Simulation summary

Compound; Space group; Functional; Maximum magnetic moment on an individual atom [Bohr magnetons]; Saturation magnetization [T]; Magnitude of the spin polarization at the Fermi level [%]; Energy of the lowest non-ferromagnetic order relative to the ferromagnetic state [meV per magnetic atom]
Ir6Ba4O19; I23; r2SCAN; 0.43; 0.00; 0.00; -8
Ti4VAl10Ge5; I4/m; r2SCAN; 1.31; 0.06; 21; 28